Calculated properties

Compound, Symmetry, Case, Method, Mean radial shift ⟨Δr⟩ of the defect's first neighbours (negative if inward) [angstrom], Largest displacement magnitude among host-lattice atoms [angstrom]
PdSbSe, P213, "neutral Se vacancy, 24-atom cell", DFT (PBEsol), -0.110, 0.508
Al4PAs3, Cm, "neutral Al-on-P antisite (site 2 of 2), 32-atom cell", DFT (PBE), 0.156, 0.183